{"formula": "ordered Mg₀.₅Zn₀.₅O", "sg": "C2/m", "xc": "r²SCAN+D3(BJ)", "enthalpy of formation [eV atom⁻¹]": -2.3}
{"formula": "Cr₃S₄", "sg": "C2/m", "xc": "PBEsol", "remark": "not the ground state", "enthalpy of formation [eV atom⁻¹]": -0.7, "experiment": "formation enthalpy -599.2 kJ/mol (brezinaite, 298.15 K)"}
{"formula": "ordered Sn₀.₂₅Ge₀.₅Si₀.₂₅O₂", "sg": "Cmm2", "xc": "SevenNet-l3i5 (machine-learned potential)", "enthalpy of formation [eV atom⁻¹]": -1.8}
{"formula": "ordered Sn₀.₅Ge₀.₅", "sg": "R3̄m", "xc": "LDA", "remark": "doubtful: it includes the strain energy of another functional's geometry", "enthalpy of formation [eV atom⁻¹]": 0.0}